{"formula": "Fe6 Mn1 Ni1", "sg": "P-6m2", "case": "double counting: fixed, bands: r2scan, kelvin: 600", "xc": "r2SCAN+DMFT at 600 K with a fixed double counting", "magnetic-ion character at the poorer band edge in DMFT, set to 0 if gapless or if a wide band determines the gap [%]": 0.00}